According to DFT (r2SCAN), Bi2BaO6(11-20) (P-31m, No. 162) (5.6 Å film) has an ionization energy of 7.44 eV.
According to hybrid DFT (HSE06), HgSn5Se6(010) (C2/m, No. 12) (12.5 Å film) (remark: doubtful: this k-mesh is coarse for a metal) has an ionization energy of 4.58 eV.
According to HISS, a (010)-oriented surface of KMnCl3 (potassium manganese trichloride) (P2_1/m, No. 11) (7.8 Å film) (remark: not the ground state) has an ionization energy of 7.76 eV.
According to DFT-PBEsol, the (010) surface of MgBe2Se3 (Cc) (5.8 Å film) has an ionization energy of 5.68 eV.
At the DFT (r2SCAN) level, In2CuAgTe4(100) (I-42m, No. 121) (12.6 Å film) shows an ionization energy of 5.29 eV.
According to DFT (LDA), a freestanding sheet of GaSe (gallium monoselenide) has an ionization energy of 5.84 eV.
At the rVV10 level, a freestanding sheet of BiSb5SeTe8 (Cm, No. 8) (2 layers) (remark: doubtful) shows an ionization energy of 4.98 eV.
At the PBEsol+D3(BJ) level, ZnCaP(001) (C2/m, No. 12) (6.3 Å film) shows an ionization energy of 3.14 eV.
According to DFT (r2SCAN), the (010) surface of Cs2NaVO4 (P21/m) (6.1 Å film) has an ionization energy of 4.85 eV.
According to WC, a freestanding sheet of ordered Hf0.8Zr0.2S1.6Te0.4 has an ionization energy of 5.24 eV.
At the DFT-PBEsol level, LuKO2(11-20) (R-3m, No. 166) (5.0 Å film) shows an ionization energy of 3.40 eV.
According to DFT (LDA), the (100) surface of rutile GeO2 (P42/mnm) (8.9 Å film) has an ionization energy of 8.65 eV.